Computed values

Compound	Method	Remark	log10 of the first-order rate coefficient at the high-pressure limit, in s⁻¹, at 200 °C	log10 of the first-order rate coefficient at the high-pressure limit, in s⁻¹, at 300 °C	log10 of the first-order rate coefficient at the high-pressure limit, in s⁻¹, at 400 °C
gas-phase reaction Sb(OiPr)3 → Sb(OH)(OiPr)2 + propene	transition-state theory on CCSD(T)//PBE0-D3(BJ)	not checked against measurements	-14.0	-9.2	-5.7
gas-phase reaction SiHMe(OEt)2 → Si(OEt)2 + CH4	transition-state theory on r2SCAN-D4//PBE0-D3(BJ)	not checked against measurements	-23.9	-17.4	-12.8
gas-phase reaction TaEtF4 → TaHF4 + C2H4	transition-state theory on CCSD(T)//PBE0-D3(BJ)	not checked against measurements	-3.6	-0.8	1.2
gas-phase reaction InH2(NEtMe) → InH2(NHMe) + C2H4	transition-state theory on CCSD(T)//PBE0-D3(BJ)	not checked against measurements	-16.8	-11.4	-7.7
gas-phase reaction BCl2(OiPr) → BCl2(OH) + propene	transition-state theory on ωB97M-V//PBE0-D3(BJ)	not checked against measurements	-11.5	-7.1	-4.0
gas-phase reaction AsH2(iPr) → AsH + C3H8	transition-state theory on ωB97M-V	not checked against measurements; the products need a change of spin	-9.0	-5.1	-2.4
gas-phase reaction GaH2(OEt) → GaH3 + MeCHO	transition-state theory on PBE0-D3(BJ)	not checked against measurements; the saddle lies below the separated products	-0.4	2.0	3.7
gas-phase reaction SbH2(vinyl) → SbH + C2H4	transition-state theory on ωB97M(2)//PBE0-D3(BJ)	not checked against measurements; the products need a change of spin	-3.4	-0.5	1.6
the gas-phase reaction GaH2Me → GaH + CH4	transition-state theory on r2SCAN-D4//PBE0-D3(BJ)	not checked against measurements	-13.4	-8.6	-5.1
the gas-phase reaction Sn(OEt)2 → SnH(OEt) + MeCHO	transition-state theory on PBE0-D3(BJ)	not checked against measurements; the saddle lies below the separated products	-0.3	2.1	3.8
the gas-phase reaction SiH3(NsBu2) → SiH2 + HNsBu2	transition-state theory on r2SCAN-D4//PBE0-D3(BJ)	not checked against measurements; the saddle lies below the separated products	-15.2	-10.3	-6.8
the gas-phase reaction Nb(OEt)5 → NbH(OEt)4 + MeCHO	transition-state theory on PBE0-D3(BJ)	not checked against measurements; the saddle lies below the separated products	-6.0	-2.6	-0.2
gas-phase reaction ZnMe(tBu) → ZnHMe + Me2C=CH2	transition-state theory on ωB97M(2)//PBE0-D3(BJ)	not checked against measurements	-8.4	-4.5	-1.7
gas-phase reaction SiH3(OPh) → SiH2 + phenol	transition-state theory on CCSD(T)//PBE0-D3(BJ)	not checked against measurements	-22.8	-16.4	-11.9
gas-phase reaction GeH3(nPr) → GeH2 + C3H8	transition-state theory on r2SCAN-D4//PBE0-D3(BJ)	not checked against measurements	-11.5	-7.1	-4.0
the gas-phase reaction Y(tBu)3 → YH(tBu)2 + Me2C=CH2	transition-state theory on PBE0-D3(BJ)	not checked against measurements; the saddle lies below the separated products	6.9	8.0	8.8
gas-phase reaction Ti(NEtMe)4 → Ti(NHMe)(NEtMe)3 + C2H4	transition-state theory on r2SCAN-D4//PBE0-D3(BJ)	not checked against measurements	-15.8	-10.7	-7.2
the gas-phase reaction SbH2(OEt) → SbH2(OH) + C2H4	transition-state theory on r2SCAN-D4//PBE0-D3(BJ)	not checked against measurements	-12.4	-7.7	-4.5
gas-phase reaction ZnH(OMe) → ZnH2 + HCHO	transition-state theory on CCSD(T)//PBE0-D3(BJ)	not checked against measurements	-4.3	-1.2	1.0
gas-phase reaction SnH3(SH) → SnH2 + H2S	transition-state theory on PBE0-D3(BJ)	not checked against measurements	-5.8	-2.4	0.0
gas-phase reaction InMe2(NHiPr) → InMe2(NH2) + propene	transition-state theory on ωB97M(2)//PBE0-D3(BJ)	not checked against measurements	-17.2	-11.8	-8.0
gas-phase reaction SiH3(OiPr) → SiH3(OH) + propene	transition-state theory on r2SCAN-D4//PBE0-D3(BJ)	not checked against measurements	-11.7	-7.2	-4.1
gas-phase reaction Mg(OiPr)2 → MgH(OiPr) + Me2CO	transition-state theory on ωB97M(2)//PBE0-D3(BJ)	not checked against measurements; the saddle lies below the separated products	0.1	2.5	4.2
gas-phase reaction AsH2(CF3) → AsH + CHF3	transition-state theory on CCSD(T)//PBE0-D3(BJ)	not checked against measurements; the products need a change of spin	-14.3	-9.5	-6.0
gas-phase reaction S(OEt)2 → SH(OEt) + MeCHO	transition-state theory on PBE0-D3(BJ)	not checked against measurements	-9.5	-5.5	-2.7
the gas-phase reaction Pb(OtBu)4 → Pb(OH)(OtBu)3 + Me2C=CH2	transition-state theory on PBE0-D3(BJ)//ωB97M-V	not checked against measurements	-10.3	-5.9	-2.8
the gas-phase reaction SiF3(NEtMe) → SiF3(NHMe) + C2H4	transition-state theory on PBE0-D3(BJ)	not checked against measurements	-20.3	-14.3	-10.2
gas-phase reaction BCl2(NEt2) → BHCl2 + EtN=CHMe	transition-state theory on ωB97M-V//PBE0-D3(BJ)	not checked against measurements	-13.8	-9.0	-5.6
gas-phase reaction ZnH(OEt) → ZnH(OH) + C2H4	transition-state theory on PBE0-D3(BJ)	not checked against measurements	-14.2	-9.3	-5.8
gas-phase reaction GaH2Et → GaH + C2H6	transition-state theory on ωB97M-V//PBE0-D3(BJ)	not checked against measurements	-13.7	-9.1	-5.8
gas-phase reaction InCl2(NEt2) → InCl2(NHEt) + C2H4	transition-state theory on r2SCAN-D4//PBE0-D3(BJ)	not checked against measurements; the program warned about an electronic state	-12.8	-8.1	-4.9
gas-phase reaction Mo(NEt2)5 → Mo(NHEt)(NEt2)4 + C2H4	transition-state theory on ωB97M(2)//PBE0-D3(BJ)	not checked against measurements	-16.7	-11.4	-7.7